Computed values

At the r²SCAN level, Ca2PtRh3Sb4 in No. 115 shows a theoretical density of 8.23 g/cc.

According to r²SCAN, GeS5Sr2Zr in No. 36 has a theoretical density of 3.74 g/cc.

According to r2SCAN+rVV10, CuSe3SnY in No. 11 has a theoretical density of 5.81 g/cc.

At the r²SCAN level, Sc2HfCo in Cmcm shows a theoretical density of 6.85 g/cc.

According to r²SCAN, AlSnSr in No. 187 has a theoretical density of 4.42 g/cc.

According to r²SCAN, F4Np in No. 15 has a theoretical density of 6.81 g/cc. Experimentally, it has a density of 6.86 g/cm³ (298 K).

According to r²SCAN, O4Rb2Ru in No. 62 (remark: elastically unstable) has a theoretical density of 4.01 g/cc.

At the r²SCAN level, Cu2O2ScSe2Y in No. 99 (remark: elastically unstable) shows a theoretical density of 6.01 g/cc.

At the r²SCAN level, Mg3RhBi in Pmma shows a theoretical density of 5.90 g/cc.

At the r²SCAN level, Rb2BeO2 in C2/m (remark: elastically unstable) shows a theoretical density of 3.54 g/cc.

At the r²SCAN level, CeGa2Ni in No. 65 shows a theoretical density of 7.41 g/cc.

At the r2SCAN+rVV10 level, Ta2NbTe2S4 in P3m1 shows a theoretical density of 6.92 g/cc.

At the r²SCAN level, RbAgF3 in I4/mcm shows a theoretical density of 5.03 g/cc.

At the r²SCAN level, full-Heusler Pd2SnTi (remark: elastically unstable) shows a theoretical density of 9.53 g/cc.

At the r²SCAN level, perovskite LaNO2Ti in No. 74 shows a theoretical density of 6.32 g/cc.

At the r2SCAN+rVV10 level, Bi2In2Sn3 in No. 58 (remark: elastically unstable) shows a theoretical density of 8.33 g/cc.

At the r²SCAN level, K2NbO6Ta in No. 99 shows a theoretical density of 5.80 g/cc.

At the r²SCAN level, BaCaNb4O12 in No. 123 shows a theoretical density of 4.94 g/cc.

At the r²SCAN level, Ba3Ca in No. 10 shows a theoretical density of 3.18 g/cc.

According to r²SCAN, CoFeTa2 in No. 38 has a theoretical density of 14 g/cc.

According to r²SCAN, Ba2Pt4Sn3Zn in No. 115 has a theoretical density of 10.4 g/cc.

According to r²SCAN, Ca2O8P2Pd in No. 12 (remark: elastically unstable) has a theoretical density of 3.66 g/cc.

According to r²SCAN, Al2Au4Ba3Zn2 in No. 164 has a theoretical density of 7.72 g/cc.

At the r²SCAN level, CoPd2Pt6 in No. 187 shows a theoretical density of 17.7 g/cc.

According to r²SCAN, La3PtRh8 in No. 166 has a theoretical density of 10.9 g/cc.

According to r²SCAN, monoclinic Ba2BiO6Sb has a theoretical density of 7.41 g/cc.

At the r2SCAN+rVV10 level, Bi4Pd3RhSr2 in No. 115 shows a theoretical density of 9.58 g/cc.

According to r2SCAN+rVV10, LaSb2 in Cmce has a theoretical density of 6.90 g/cc.

At the r²SCAN level, Sr2Ca6Mg in C2/m shows a theoretical density of 1.87 g/cc.

According to r²SCAN, BiF4In in No. 141 has a theoretical density of 6.43 g/cc.

At the r²SCAN level, Bi2CuO6Ru in No. 14 (remark: elastically unstable) shows a theoretical density of 9.06 g/cc.

At the r²SCAN level, CoRh4 in No. 166 shows a theoretical density of 11.8 g/cc.